Calculations on a foreign In atom on the (111) crystal face of Ir [Fm-3m, No. 225] (surface: vicinal (332) (unreconstructed), step: B (close-packed, triangular microfacet), terrace width: 12.5 Å, line density: 1 In/8.1 Å of step, site: substitutional In_Ir (top layer, step foot)) with DFT (PBEsol) (remark: converged only to about 0.04 eV) yield a work function change relative to the clean surface of -0.06 eV.